{"compound": "CoPd3Si8", "space_group": "Pm-3m", "system": "(100) surface, no spin", "method": "PBEsol", "E_vac − EF [eV]": 4.62}
{"compound": "Sc₆Mg₂N", "space_group": "Fm3̄m", "system": "(311)-oriented surface", "method": "r2SCAN", "E_vac − EF [eV]": 3.26}
{"compound": "hcp thallium", "system": "(213̄0)-oriented surface", "method": "r2SCAN+rVV10", "E_vac − EF [eV]": 3.70, "measured": "Tl (hcp, P63/mmc): work function 3.7 eV"}
{"compound": "CsCl-type ScPd", "system": "(211)-oriented surface", "method": "r2SCAN+rVV10", "E_vac − EF [eV]": 3.45}
{"compound": "NdNi₂Sn₂", "space_group": "P4/nmm", "system": "(103)-oriented surface, non-spin-polarized", "method": "r2SCAN", "E_vac − EF [eV]": 4.07}
{"compound": "Mn₃Sn₂", "space_group": "Pnma", "system": "(101)-oriented surface", "method": "r2SCAN", "E_vac − EF [eV]": 4.40}
{"compound": "LaCu₅Sn", "space_group": "P6₃/mmc", "system": "(0001)-oriented surface", "method": "r2SCAN", "E_vac − EF [eV]": 2.96}
{"compound": "β-diniobium nitride", "system": "(112̄1)-oriented surface", "method": "PBEsol", "E_vac − EF [eV]": 4.11}
{"compound": "Rh₈Zn₅B₄", "space_group": "Cmmm", "system": "(010)-oriented surface", "method": "r2SCAN", "E_vac − EF [eV]": 4.04}
{"compound": "Ta2Mn3Ir", "space_group": "P63/mmc", "system": "(10-10) surface", "method": "r2SCAN", "E_vac − EF [eV]": 4.03}
{"compound": "ThAuAl₂", "space_group": "Cmcm", "system": "(150)-oriented surface", "method": "r2SCAN", "E_vac − EF [eV]": 4.02}
{"compound": "Zr₅Si₃B", "space_group": "P6₃/mcm", "system": "(101̄1)-oriented surface", "method": "r2SCAN", "E_vac − EF [eV]": 3.20}
{"compound": "Sc2TiN", "space_group": "Immm", "system": "(105) surface", "method": "r2SCAN+rVV10", "E_vac − EF [eV]": 3.00}
{"compound": "MnNi₄Al₃", "space_group": "R3̄m", "system": "(011̄5)-oriented surface", "method": "r2SCAN", "E_vac − EF [eV]": 4.43}
{"compound": "Ni₄Pt₄Ga", "space_group": "I4/mmm", "system": "(301)-oriented surface", "method": "r2SCAN", "E_vac − EF [eV]": 5.05}
{"compound": "CrB-type yttrium monosilicide", "space_group": "Cmcm", "system": "(111)-oriented surface", "method": "r2SCAN", "E_vac − EF [eV]": 3.61}
{"compound": "Hf₃Ru₄In", "space_group": "R3̄m", "system": "(112̄0)-oriented surface", "method": "r2SCAN", "E_vac − EF [eV]": 4.37}
{"compound": "CaBe2Ge2-type CeNi₂As₂", "system": "(100)-oriented surface", "method": "r2SCAN", "E_vac − EF [eV]": 3.99}
{"compound": "Ni₅B₂", "space_group": "C2/c", "system": "(311̄)-oriented surface, non-spin-polarized", "method": "PBEsol", "E_vac − EF [eV]": 4.85}
{"compound": "LiSc₄Pt₃", "space_group": "I4/mmm", "system": "(101)-oriented surface", "method": "r2SCAN", "E_vac − EF [eV]": 3.02}
{"compound": "h-TiAl₂", "system": "(100)-oriented surface", "method": "r2SCAN", "E_vac − EF [eV]": 4.24}
{"compound": "Y₅Se₃", "space_group": "Pnma", "system": "(100)-oriented surface", "method": "r2SCAN", "E_vac − EF [eV]": 3.03}
{"compound": "HfTa2Te6", "space_group": "C2/m", "system": "(20-1) surface", "method": "vdW-DF-cx", "E_vac − EF [eV]": 4.76}
{"compound": "Ti₃GeN₂", "space_group": "P6₃/mmc", "system": "(101̄2)-oriented surface", "method": "r2SCAN", "E_vac − EF [eV]": 3.52}
{"compound": "VCr₂C", "space_group": "Cmcm", "system": "(023)-oriented surface, non-spin-polarized", "method": "r2SCAN", "E_vac − EF [eV]": 4.64}
{"compound": "TaMo2", "space_group": "I4/mmm", "system": "(103) surface", "method": "r2SCAN+rVV10", "E_vac − EF [eV]": 4.66}
{"compound": "Sc₂PdIn", "space_group": "P4/mmm", "system": "(102)-oriented surface", "method": "r2SCAN", "E_vac − EF [eV]": 3.80}
{"compound": "HfZrTc₂", "space_group": "Fm3̄m", "system": "(310)-oriented surface", "method": "r2SCAN", "E_vac − EF [eV]": 3.74}
{"compound": "CeIr₂", "space_group": "Fd3̄m", "system": "(210)-oriented surface", "method": "r2SCAN", "E_vac − EF [eV]": 3.44}
{"compound": "Sc₂HfS₄", "space_group": "Cmmm", "system": "(010)-oriented surface", "method": "r2SCAN+rVV10", "E_vac − EF [eV]": 4.05}
{"compound": "Magnéli phase V₆O₁₁", "system": "(103)-oriented surface", "method": "r2SCAN+rVV10", "E_vac − EF [eV]": 5.02}
{"compound": "Ti₃V₂Si₃", "space_group": "P6₃/mcm", "system": "(0001)-oriented surface", "method": "r2SCAN", "E_vac − EF [eV]": 3.68}